{"formula": "Cu2NbVO6", "sg": "R3", "case": "-3% uniaxial strain along [0001]", "xc": "r²SCAN", "energy relative to the unstrained structure [meV/atom]": 4.785, "σ (uniaxial, tension positive) [GPa]": -4.493}
{"formula": "Ag2Ga2ScSr", "sg": "P-3m1", "case": "uniaxial [0001] strain of +2.25%", "xc": "SevenNet-0 (machine-learned potential)", "energy relative to the unstrained structure [meV/atom]": 1.520, "σ (uniaxial, tension positive) [GPa]": 0.926}
{"formula": "ordered Ga0.75Al0.25P0.625Sb0.375", "sg": "R3m", "case": "+1.6% biaxial strain parallel to (11-20)", "xc": "GGA-PBEsol", "energy relative to the unstrained structure [meV/atom]": 4.771, "average in-plane stress (tensile positive) [GPa]": 2.123}
{"formula": "NaCaIrH6", "sg": "P4/nmm", "case": "+1.6% biaxial strain in the (001) plane, other dimensions held", "xc": "MS-B86bl", "energy relative to the unstrained structure [meV/atom]": 1.335, "average in-plane stress (tensile positive) [GPa]": 1.452}
{"formula": "Cd7ZnSeTe7", "sg": "R3m", "case": "-2% biaxial strain in the (0001) plane", "xc": "r²SCAN", "energy relative to the unstrained structure [meV/atom]": 6.885, "average in-plane stress (tensile positive) [GPa]": -1.561}
{"formula": "ordered Ta0.5Nb0.5W3", "sg": "P4/mmm", "case": "+3% biaxial strain parallel to (001)", "xc": "r²SCAN", "energy relative to the unstrained structure [meV/atom]": 46.73, "average in-plane stress (tensile positive) [GPa]": 14.70}
{"formula": "Co4MoPt", "sg": "F-43m", "case": "+3% equibiaxial strain in (001), other strain components zero", "xc": "MACE-MPA-0 (machine-learned potential)", "energy relative to the unstrained structure [meV/atom]": 29.03, "average in-plane stress (tensile positive) [GPa]": 11.75}
{"formula": "GeInP", "sg": "P3m1", "case": "+1.5% equibiaxial strain in (0001), other strain components zero", "xc": "PET-OMat-S (machine-learned potential)", "energy relative to the unstrained structure [meV/atom]": 4.787, "average in-plane stress (tensile positive) [GPa]": 1.919}
{"formula": "Hg3Zn3SSe5", "sg": "P3m1", "case": "+3.6% biaxial strain in the (0001) plane", "xc": "Stillinger-Weber (force field)", "energy relative to the unstrained structure [meV/atom]": 22.41, "average in-plane stress (tensile positive) [GPa]": 3.917}
{"formula": "AlFe4Si3", "sg": "P4/mmm", "case": "-2.4% biaxial strain parallel to (100)", "xc": "LAK", "energy relative to the unstrained structure [meV/atom]": 23.57, "average in-plane stress (tensile positive) [GPa]": -15.12}
{"formula": "Si5C", "sg": "P2/m", "case": "-0.75% biaxial strain in the (001) plane", "xc": "Tersoff (force field)", "energy relative to the unstrained structure [meV/atom]": 1.635, "average in-plane stress (tensile positive) [GPa]": -2.156}
{"formula": "Si6TaV2", "sg": "C222", "case": "+3% equibiaxial strain in (001), other strain components zero", "xc": "PET-MAD-S 1.6 (machine-learned potential)", "energy relative to the unstrained structure [meV/atom]": 27.70, "average in-plane stress (tensile positive) [GPa]": 10.38}